wurtzite GaN [P63mc], B on Ga's site next to interstitial N, charge +2, Cs symmetry, local vibrational mode: the 4th highest of 11 | r²SCAN | ω_harm 935 cm^-1 | ν̃_harm (¹⁴N → ¹⁵N at the defect's N) 917 cm^-1
α-cristobalite SiO2(101) with 4.9 single silanols per nm², band of the Si-O stretch of O bonded to B and Si (mixed with the B-Cl stretch of Cl bonded to B; one mode per cell) at the reacting site after the step O-SiMe3* + BCl3 → O-BCl2* + SiMe3Cl (earlier: SiMe3(NMe2) binds at O-H and loses NMe2 as HNMe2), 1.6 nm² cell | r2SCAN+rVV10 (remark: such values missed their lab check in r2SCAN+rVV10; the product may have lower forms) | harmonic vibrational wavenumber ν̃ 862 cm^-1 | harmonic wavenumber ν̃ of the deuterated analogue (D instead of H) 862 cm^-1
Cl-passivated Si(001)-2×1, band of the symmetric Si-Cl stretch of Cl bonded to Si (mixed with the Si-Si stretch of Si bonded to three Cl and Si; motion of the slab's own bonds; one mode per cell) at the reacting site after the step SiCl2(g) + Cl* → SiCl3* (at a surface Si atom), lateral cell size 2.4 nm² | r2SCAN+rVV10 (remark: the product may have lower forms; less sure, as it couples to atoms that were held) | harmonic vibrational wavenumber ν̃ 397 cm^-1
amorphous InGaZnO4 with 6.9 OH per nm², band of the Ga-O stretch of O bonded to Ga, In and Zn (mixed with the Zn-O stretch of O bonded to two Ga and two Zn; one mode per cell) at the reacting site before the step O-H* + O-ZnEt* → (O)2Zn* + C2H6 (earlier: ZnEt2 binds at O-H and loses Et as C2H6), 1.2 nm² cell | PBEsol (remark: such values missed their lab check in r2SCAN+rVV10; one small patch, and a learned potential made the glass; less sure, as it couples to atoms that were held) | harmonic vibrational wavenumber ν̃ 500 cm^-1
4H-SiC [P63mc], P on Si's site next to a vacancy of C, 4H polytype, charge +2, C3v symmetry, local vibrational mode: the only one, mostly of atoms other than the defect's P, in a phonon gap | r²SCAN (remark: its lab check passed, but had no case like this) | ω_harm 715 cm^-1
(0001)-oriented hexagonal La2O3 with a hydroxylated surface (OH coverage: 10.0 nm⁻²), band of the O-H stretch of hydrogen-bonded OH bonded to Hf and two La (one mode per cell) at the reacting site after the step O-HfCl3* + H2O → O-HfCl2(OH)* + HCl (earlier: HfCl4 binds at O-H and loses Cl as HCl), lateral cell size 1.2 nm² | r2SCAN+rVV10 (remark: such values missed their lab check in r2SCAN+rVV10; one of several forms of this termination; the product may have lower forms) | harmonic vibrational wavenumber ν̃ 3570 cm^-1 | harmonic wavenumber ν̃ of the deuterated analogue (D instead of H) 2598 cm^-1
Si0.5Ge0.5(100), with OH on each dimer's Si and H on its Ge, on alternate sides of the row, band of the Mo-Cl stretch of Cl bonded to Mo (mixed with the skeletal bend at Mo bonded to Cl and three O; one mode per cell) at the reacting site after the step O-H* + MoO2Cl2 → O-MoO2Cl* + HCl, 1.2 nm² cell | PBEsol (remark: one random arrangement of the alloy; the product may have lower forms) | harmonic vibrational wavenumber ν̃ 448 cm^-1
Ru(0001), with a quarter layer of O in hcp hollows (2×2), band of the Mo-O stretch of O bonded to Mo and two Ru (one mode per cell) at the reacting site after the step MoO2Cl2 → MoO2Cl* + Cl*, lateral cell size 1.0 nm² | rev-vdW-DF2 (remark: such values missed their lab check in r2SCAN+rVV10; the product may have lower forms) | harmonic vibrational wavenumber ν̃ 520 cm^-1